Formula & Symmetry & Method & Reflectance (450 nm) [%] & Reflectance (550 nm) [%] & Reflectance (633 nm) [%] & Reflectance (650 nm) [%] \\
\hline
CuPtSc & No. 63 & r²SCAN & 43 & 45 & 44 & 44 \\
MnAgOSe & No. 129 & r²SCAN & 23 & 16 & 9 & 11 \\